DFT results

1. Co at the Σ13 (320)[001] symmetric tilt grain boundary in fcc Cu, one solute per 0.69 nm² of GB, occupying the most loosely packed Cu site: r2SCAN (remark: this method missed its lab check) E_seg vs. substitutional solute in bulk Cu (E_seg < 0: segregation favored) -0.01 eV
2. an isolated pair of neutral K and Te atoms, lowest electronic state found, head-on collision, by centre-of-mass energy: scalar-relativistic CCSD(T) (remark: not checked against measurements) internuclear separation at closest approach for E = 1000 eV 0.604 Å, internuclear separation at closest approach for E = 3000 eV 0.4094 Å